At the rev-vdW-DF2//r2SCAN+rVV10 level, the reaction Mo(CO)6 → Mo(CO)5* + CO at a full inhibitor layer of 2,2,6,6-tetramethyl-3,5-heptanedione (enol) (bound by Hthd + NH2* → C11H19O2* + NH3; 1.7 per nm²) on a-Si3N4 with 4.3 NH2/nm² and 4.3 NH/nm² (surface cell area 1.16 nm²) (remark: not checked against measurements; from a constrained structure, not a true saddle; its edge-sharing tetrahedra may be unusually reactive; one patch of a glass that a learned potential made; the slab has a lower form) shows a ΔE_TS (vs. separated reactants) of 5.37 eV, a reaction barrier from the adsorbed state of 5.71 eV and a ΔE_TS, inhibited minus uninhibited surface, each at its best site of 4.70 eV.

According to DFT (PBEsol), the band of the symmetric Si-H stretch of SiH3 bonded to Ge (one mode per cell) at the reacting site before the step SiH3* → SiH* + H2(g) (at two bonded surface atoms (Ge-SiH3 and Ge-H)) on otherwise H-covered Si(110) (1.3 nm² cell) has an average length of the stretching bonds of 1.501 Å.

At the DFT (r2SCAN) level, cubic BaCd (Pm-3m) (at the r2SCAN equilibrium geometry) shows a ballistic-limit conductance per cross-sectional area, current crossing the (001) plane of 0.439 ×10¹⁵ S/m², a ballistic-limit conductance per cross-sectional area, current crossing the (110) plane of 0.476 ×10¹⁵ S/m² and a ballistic-limit conductance per cross-sectional area, current crossing the (111) plane of 0.501 ×10¹⁵ S/m².

At the LAK ΔSCF on r2SCAN geometries level, a Zn atom (neighbours O at 1.93, 1.95 and 2.10 Å; H at 1.60 Å; nearest metal Ga at 2.78 Å; 1.6 Å from the defect) at interstitial H (charge -1; as H on metal; nearest metals Zn at 1.6 Å, Ga at 2.0 Å, Zn at 2.2 Å, Zn at 2.8 Å and Ga at 2.9 Å) in InGaZnO4 quenched into the amorphous state at 3 K ps⁻¹ (remark: not checked against measurements; a learned potential made the glass; usually not the lowest form at this charge; without the cell's charged background, about 0.2 eV higher per unit of positive charge) shows a Zn 2p core-level shift (CLS) from the mean Zn binding energy in the pristine film of 0.21 eV.

According to HSE06 ΔSCF on r2SCAN geometries, nickel in an interstitial position in sapphire (Al2O3) (charge 0, atom: O with 4 Al at 1.82 to 2.08 Å and 1 Ni at 1.83 Å, 1.8 Å from the defect) (remark: such values missed their lab check) has a ΔE_B(O 1s) relative to the perfect crystal of 0.03 eV.

At the r2SCAN+rVV10 level, the reaction Si-O + H2O → Si-OH + H-O of one molecule with one Si-O bond in compacted amorphous SiO2 (scission of a representative 1.62 Å bond, with 4 O around the attacked silicon and 2 Si subtending 137° at the leaving oxygen) (remark: the glass is a bond-switching model; the attacked bond doesn't fully break) shows a calculated supercell bandgap at the Γ point in the transition state of 5.41 eV and a calculated product-state energy gap of the cell at the Gamma point of 5.99 eV.

According to harmonic transition-state theory on RPBE//rev-vdW-DF2, the reaction Mo(NH3)(Cp)* → Mo(Cp)* + NH3* on Mo/N-terminated β-Mo2N(001) (remark: the program warned about an electronic state) has a log10(k_rev/s⁻¹) at 300 °C, per site at unit coverages of 3.0.

According to ωB97M-V//ωB97X-D3(BJ), the gas-phase dissociation SnH(CF3)⁻ → Sn(CF3) + H⁻ (remark: not checked against measurements) has a fragmentation energy at 0 K of 3.55 eV.